Computed values

Within PBEsol, FePd (space group Pmma, No. 51) (remark: without LO-TO splitting) is found to have an ω_max(Γ) of 243 1/cm.

Within PET-OMat-S (machine-learned potential), In4Al3N2As5 (space group R3m, No. 160) is found to have an atomic volume of 22.8 Å3/atom.

Mg2ZnO3 (space group I4/mmm, No. 139) (biaxially strained by -1% in the (100) plane) was studied in LDA, where its ΔE vs. the undeformed cell equals 2.285 meV atom⁻¹ and its average in-plane stress (σxx + σyy)/2 (tensile > 0) equals -3.947 GPa.

VFe3 (space group I4/mmm) was studied in PBEsol+DMFT, where its maximum dynamically screened moment of a d shell in the paramagnetic state equals 1.553 Bohr magnetons, its largest unscreened (instantaneous) d-shell local moment equals 2.269 Bohr magnetons and its quasiparticle mass enhancement 1/Z equals 3.168.

rock salt BaS (biaxially strained by +0.8% in the (111) plane) was studied in TASK, where its calculated smallest direct gap equals 3.670 eV. As measured, unstrained BaS (NaCl structure, Fm-3m) has a smallest direct gap of 3.94 eV (2 K, at X).

Within HSE06, CaAg6Ge2 (space group P4/mmm, No. 123) is found to have a bulk elastic modulus of 75 GPa.

Within HSE06, BaSc2S4O12 (space group P-1, No. 2) is found to have a volumetric mass density of 3.146 g/cm^3, a ⟨dNN⟩ of 1.645 angstrom, a unit-cell parameter a of 5.198 angstrom, a lattice parameter b of 7.037 angstrom, a c lattice constant of 7.937 angstrom and an average distance from the S site to its 3 nearest neighbors of 1.524 angstrom.

Y4AsN2Se (space group P2/m) was studied in r2SCAN, where its calculated bandgap equals 0.00 eV.

Within r²SCAN+D3(BJ), AlGaTe2 (space group Cm) is found to have an orientationally averaged effective hole mass (harmonic average) of 0.308 mₑ.

YLuN2 (space group P-3m1, No. 164) (biaxially strained by +1.2% in the (0001) plane) was studied in r2SCAN, where its calculated smallest direct gap equals 0.993 eV.

Within HSE06, B6P5As (space group Cm, No. 8) (shear strain of +2.25% between the [001] and [010] directions) is found to have a calculated bandgap of 1.69 eV.

Within PBEsol, ZrPt2Ni (space group I4/mmm) is found to have a θD^el of 341.3 K.